{"compound": "InGa5Se6", "space_group": "Cm, No. 8", "method": "PET-OMat-S+D3(BJ) (machine-learned potential)", "remark": "without LO-TO splitting", "maximum zone-center phonon frequency (no LO-TO splitting) [cm⁻¹]": 291}
{"compound": "RhCo", "space_group": "P-6m2, No. 187", "method": "PET-OMat-S (machine-learned potential)", "remark": "without LO-TO splitting", "maximum zone-center phonon frequency (no LO-TO splitting) [cm⁻¹]": 256}